Simulation summary

Compound	Symmetry	System	Functional	Remark	Result	measured
tetragonal InAlP2	P-4m2	Mg substitutional on In	r2SCAN with HSE06 band edges	may be too deep; only probably shallow; this method missed its lab check	acceptor ionization energy (-1/0) 0.07 eV; (-1/0) CTL below the CBM 2.19 eV	-
zinc-blende cadmium telluride	-	Cu substitutional on Cd, net spin 1 μB at charge 0 and 0 μB at charge -1	DD-r2SCAN	-	acceptor ionization energy (-1/0) 0.40 eV; (-1/0) CTL below the CBM 1.40 eV	CdTe (F-43m): defect level above the valence band 0.15 eV (for Cu, acceptor, photoluminescence)
Mg3CdTe4	P-43m	Si on Te's site, an ordered alloy	DFT-HSE06	spin-orbit coupling matters here, and is left out; the host's gap may be too narrow	(0/+2) CTL above the VBM 0.88 eV; (0/+2) CTL below the CBM 1.88 eV; acceptor ionization energy (-1/0) 1.38 eV; (-1/0) CTL below the CBM 1.37 eV; (-2/-1) CTL above the VBM 2.17 eV; (-2/-1) CTL below the CBM 0.58 eV	-
rhombohedral bismuth telluride	-	N interstitial defect	DFT-HSE06	a lower state may be missing; spin-orbit coupling matters here, and is left out; this method missed its lab check	acceptor ionization energy (-1/0) 0.10 eV; (-1/0) CTL below the CBM 0.76 eV	-